compound, space group, functional, average Drude plasma frequency [eV]
orthorhombic Sr₂IrN₃, Immm, "r2SCAN, from the Fermi surface", 3.44